First-principles data

## m-HfO2, substitutional iron impurity at the hafnium site (Fe_Hf), charge -2, spin 2, about C1 symmetry, nucleus: O with 3 Hf at 2.08 to 2.19 Å and 1 Fe at 2.31 Å, 2.31 Å from the atom with the most spin
PBEsol on HSE06 geometries results
isotropic ¹⁷O HFCC: -7.32 MHz
axial component of the ¹⁷O hyperfine tensor, (A∥ − A_iso)/2: -2.05 MHz
¹⁷O C_Q: 0.50 MHz
N↑ − N↓ in the atom's Voronoi cell: 0.040 electrons